We ran rev-vdW-DF2//r²SCAN+rVV10 on tetrakis(dimethylamido)hafnium adsorbed on a full inhibitor layer of isopropanol (bound by iPrOH + OH* → C3H7O* + H2O; 5.0 per nm²) on amorphous HfO2 with 6.7 OH per nm² (1.19 nm² cell) (remark: not checked against measurements; one patch of a glass that a learned potential made) and found that its molecular adsorption energy (negative if bound) is -0.63 eV.